Computed values

formula; space group; method; magnetization M [Bohr magnetons per atom]; experiment
SrMn₃O₇; No. 59; PBE+U; 0.00; -
Fe₃Ge; No. 221; BLYP; 1.79; saturation moment per atom = 1.65 μB (cubic L1_2 (ε1), 0 K)